Q: What does DFT (r2SCAN) give for ordered In$_{0.5}$Ga$_{0.5}$Bi in #12 (+2.4% biaxial strain in (001), no Poisson relaxation)?
A: The density of states within about 0.2 eV of the Fermi level is 0.348 states/eV per atom, the energy relative to the unstrained cell is 9.673 meV/atom and the mean in-plane stress, positive in tension is 2.155 GPa.

Q: What does DFT (PBEsol) give for Pb$_{3}$Zn$_{4}$S$_{3}$Te$_{4}$ in #160?
A: The density of states within about 0.4 eV of the Fermi level is 0.171 states/eV per atom.